ZnTe (space group R3m), Cl substituting for Te, under +2% of biaxial strain in the (111) plane, 25% Cl / optB88-vdW / calculated width of the largest electronic gap close to EF: 0.553 eV / calculated E_gap (HOMO-LUMO): 0.000 eV [measured: undoped ZnTe (sphalerite, F-43m): band gap 2.25 eV (at Γ)]
O6 Pb2 Ti1 Zr1 (space group No. 25), neutral missing oxygen atom (next to 1 Zr), cell size N_atoms = 30 / DFT-PBEsol / calculated width of the largest electronic gap close to EF: 1.640 eV / calculated E_gap (HOMO-LUMO): 0.532 eV
Se2 W1, gallium on the tungsten site in a sheet, 1/12 substitution / DFT-HSE06 (remark: doubtful: the run may have ended in a false, metastable or unconverged electronic or spin state) / calculated width of the largest electronic gap close to EF: 0.679 eV / calculated E_gap (HOMO-LUMO): 0.453 eV / M_tot per cell: 1 Bohr magnetons / highest spin moment of any atom: 0.120 Bohr magnetons
Hf2 S6 Ti1, neutral hafnium antisite on the titanium site in a sheet, cell size N_atoms = 36 / DFT-HSE06 / calculated width of the largest electronic gap close to EF: 1.499 eV / calculated E_gap (HOMO-LUMO): 1.499 eV
Al1 Ga5 Se6, neutral missing gallium atom (site 3 of 3) in a sheet, cell size N_atoms = 36 / HSE06@PBE / calculated width of the largest electronic gap close to EF: 2.057 eV / calculated E_gap (HOMO-LUMO): 0.317 eV / M_tot per cell: 1.001 Bohr magnetons / highest spin moment of any atom: 0.151 Bohr magnetons
thenardite (Na2SO4), vanadium on the sulfur site, doped with 16.7% vanadium / DFT (LDA) / calculated width of the largest electronic gap close to EF: 4.090 eV / calculated E_gap (HOMO-LUMO): 0.000 eV
ordered GaSe0.25S0.75 (space group No. 156), at a (0001) biaxial strain of -2.4% / r2SCAN0 / calculated width of the largest electronic gap close to EF: 3.286 eV / calculated E_gap (HOMO-LUMO): 3.286 eV
ordered Sn0.5Si0.5O2 (space group No. 82), bismuth on the silicon site, 1/5 substitution / HSE06@PBE / calculated width of the largest electronic gap close to EF: 2.010 eV / calculated E_gap (HOMO-LUMO): 1.242 eV / M_tot per cell: 1 Bohr magnetons / highest spin moment of any atom: 0.117 Bohr magnetons